* alpha-quartz SiO2, C_O–P_Si, Q = +1, S = 1, ~C1: DD-PBE0 on HSE06 geometries (remark: such values missed their lab check; not corrected for spin contamination) axial ZFS DSS from the spin-spin interaction alone 25069 MHz, magnitude of the transverse zero-field splitting from dipolar spin-spin coupling alone 288 MHz
* diamond cubic Si, V_Si–H_i, q = -1, S = 1, approx. C3v: r²SCAN on HSE06 geometries (remark: such values missed their lab check; the ground state is unsure; not corrected for spin contamination) axial ZFS DSS from the spin-spin interaction alone 585 MHz, magnitude of the transverse zero-field splitting from dipolar spin-spin coupling alone 0.00 MHz
* cubic diamond (C), point defect Mg_C, +1 charge state, S = 3/2, nearly tetrahedral (Td) symmetry: DD-PBE0 on HSE06 geometries (remark: such values missed their lab check; not corrected for spin contamination; values under 150 MHz may be the supercell's) axial ZFS DSS from the spin-spin interaction alone 0.00 MHz, magnitude of the transverse zero-field splitting from dipolar spin-spin coupling alone 0.00 MHz
* 3C-SiC, V_C–V_Si, 3C, q = 0, S = 1, ~C_3v: hybrid DFT (HSE06) (remark: such values missed their lab check; not corrected for spin contamination) axial ZFS DSS from the spin-spin interaction alone 1931 MHz, magnitude of the transverse zero-field splitting from dipolar spin-spin coupling alone 0.00 MHz
* HfSiO4 (I4_1/amd, #141), point defect V_Si, Q = 0, S = 1, ~C1: PBEsol on HSE06 geometries (remark: such values missed their lab check; a lower, rearranged state exists; the state is in doubt; not corrected for spin contamination) axial ZFS DSS from the spin-spin interaction alone 42793 MHz, magnitude of the transverse zero-field splitting from dipolar spin-spin coupling alone 182 MHz
* MgO (Fm-3m), P on O's site, charge +1, spin 1, about D3d symmetry: hybrid DFT (HSE06) (remark: such values missed their lab check; not corrected for spin contamination) axial ZFS DSS from the spin-spin interaction alone 8177 MHz, magnitude of the transverse zero-field splitting from dipolar spin-spin coupling alone 0.00 MHz
* wurtzite AlN (P6_3mc, #186), point defect Al_N, q = 0, S = 1, approx. C3v: PBEsol on HSE06 geometries (remark: such values missed their lab check; not corrected for spin contamination) axial ZFS DSS from the spin-spin interaction alone 3247 MHz, magnitude of the transverse zero-field splitting from dipolar spin-spin coupling alone 0.00 MHz